cubic boron nitride [F-43m], C–Si complex (C(B)–Si(B)), charge state 0, Cs symmetry by r²SCAN → average distance between the defect C atom and 3 neighboring N atoms 1.498 Å, average distance between the defect Si atom and 3 neighboring N atoms 1.694 Å, total spin moment m_spin 0 μ_B